Computed values

* MoTe2, sheet, +3% biaxial strain in its plane: PBE VBM depth below vacuum 5.01 eV
* tetragonal Pb1 S1 Se1 Zn1 in P4/mmm: MACE-MPA-0 (machine-learned potential) formation energy -0.36 eV atom⁻¹